PBEsol gives orthorhombic CoRh2CuAl8 in Cmmm a volume of 16 Å³ per atom.